Simulation summary

ScMgPt2Ga4 [Amm2], (001)-oriented surface, outermost layer Mg, subsurface 2 Ga by r²SCAN → work function 3.85 eV
ErCu4Al8 [I4/mmm], (101)-oriented surface, outermost layer Al, subsurface Cu2Al2 by r²SCAN → work function 4.32 eV
Sc3RuC4 [C2/m], (100)-oriented surface, outermost layer Sc, subsurface 2 C by r²SCAN → work function 2.20 eV
Fe5Ge [P-3m1], (0001) surface, ending in Fe over Fe and Fe by r²SCAN → work function 3.84 eV